DFT results

Formula  Space group  System  Theory  Remark  Result
rutile (O2Ti)  -  Ti monovacancy, charge -1, spin 1/2, about C1 symmetry, nucleus: Ti with 6 O at 1.80 to 2.37 Å, 3.23 Å from the atom with the most spin  r2SCAN on HSE06 geometries  this charge is never the stable one; the state is in doubt  ⁴⁷Ti quadrupolar coupling constant 30.5 MHz; spin density integrated over the atom's Voronoi cell -0.001 electrons
monoclinic HfO2  -  defect pair of a substitutional Ti impurity at the Hf site and an O monovacancy, charge +1, spin 1/2, on the O site with 3 Hf at a mean 2.08 Å, about C1 symmetry, nucleus: Ti with 6 O at 1.96 to 2.28 Å, part of the defect and with the most spin  PBEsol on HSE06 geometries  not checked against measurements  ⁴⁷Ti quadrupolar coupling constant -29.7 MHz
c-In2O3  -  defect pair of a substitutional Ti impurity at the In site and an In monovacancy, charge -1, spin 1/2, on the In site with 6 O at a mean 2.18 Å and the In site with 6 O at a mean 2.19 Å, about C1 symmetry, nucleus: Ti with 6 O at 1.82 to 2.22 Å, part of the defect, 5.28 Å from the atom with the most spin  PBEsol on HSE06 geometries  not checked against measurements; this charge is never the stable one  ⁴⁷Ti quadrupolar coupling constant -31.3 MHz
tetragonal O3SrTi  I4/mcm  substitutional Al impurity at the Ti site, charge 0, spin 1/2, about C1 symmetry, nucleus: Ti with 6 O at 1.82 to 2.16 Å, 2.16 Å from the atom with the most spin  r2SCAN on HSE06 geometries  this charge is never the stable one; some of the distortion may be the host's own; the sign means little, as η is near 1  ⁴⁷Ti quadrupolar coupling constant 12.0 MHz
beta-N4Si3  P63/m  defect pair of a substitutional Ti impurity at the Si site and a H interstitial defect, charge -2, spin 1/2, about Cs symmetry, nucleus: Ti with 1 H at 1.78 Å and 4 N at 1.93 to 2.07 Å, part of the defect and with the most spin  DD-PBE0 on HSE06 geometries  not checked against measurements  ⁴⁷Ti quadrupolar coupling constant -51.6 MHz